{"compound": "Cu1 Ni3 Sc4", "space_group": "P4/mmm, tetragonal", "method": "DFT (r2SCAN)", "states at the Fermi level [per eV per atom]": 0.61}
{"compound": "Co3 Zn5", "space_group": "Fmmm, orthorhombic", "method": "DFT (r2SCAN)", "states at the Fermi level [per eV per atom]": 0.43}
{"compound": "Ag5 Ca12 Mg1", "space_group": "Immm, orthorhombic", "method": "DFT (r2SCAN)", "states at the Fermi level [per eV per atom]": 0.84}
{"compound": "B4 Ba2 Pd5", "space_group": "C2/m, monoclinic", "method": "DFT (r2SCAN)", "states at the Fermi level [per eV per atom]": 0.30}
{"compound": "Co1 Ir3", "space_group": "P4/mmm, tetragonal", "method": "DFT (r2SCAN)", "states at the Fermi level [per eV per atom]": 0.84}
{"compound": "Au1 Eu1", "space_group": "Pnma, orthorhombic", "method": "DFT (r2SCAN)", "states at the Fermi level [per eV per atom]": 0.70}
{"compound": "HfNbC2", "space_group": "P4/mmm", "method": "DFT (r2SCAN)", "states at the Fermi level [per eV per atom]": 0.29}
{"compound": "Sm2 Tl1", "space_group": "Pmmn, orthorhombic", "method": "DFT (r2SCAN)", "states at the Fermi level [per eV per atom]": 0.46}
{"compound": "FeB-type MnB", "space_group": "Pnma", "method": "DFT (r2SCAN)", "states at the Fermi level [per eV per atom]": 0.19}
{"compound": "BaZnIn3", "space_group": "I4mm", "method": "DFT (r2SCAN)", "states at the Fermi level [per eV per atom]": 0.37}
{"compound": "Ir6 P5 Y3", "space_group": "Pmmn, orthorhombic", "method": "DFT (r2SCAN)", "states at the Fermi level [per eV per atom]": 0.33}
{"compound": "Ir3 La3 Si1", "space_group": "C2/m, monoclinic", "method": "DFT (r2SCAN)", "states at the Fermi level [per eV per atom]": 0.50}